Calculated properties

CaRh2Si (P63/mmc)
functional: DFT (r2SCAN)
net moment: 0.0 μB/atom

cubic Sc$_2$Rh$_6$B (Fm$\bar{3}$m)
functional: r2SCAN+rVV10
net moment: 0.0 μB/atom

cubic MgCu$_4$In (F$\bar{4}$3m)
functional: DFT-PBEsol
net moment: 0.0 μB/atom

tetragonal Pd$_5$Al$_3$ (I4/mmm)
functional: DFT (r2SCAN)
net moment: 0.0 μB/atom

orthorhombic DyPtAl (Pnma)
functional: DFT (r2SCAN)
remark: 4f moments left out
net moment: 0.0 μB/atom

Ho2Sn2O7 (Fd-3m)
functional: DFT (r2SCAN)
remark: 4f moments left out
net moment: 0.0 μB/atom

tetragonal Ag$_2$InBSe$_4$ (I$\bar{4}$)
functional: r2SCAN+rVV10
net moment: 0.0 μB/atom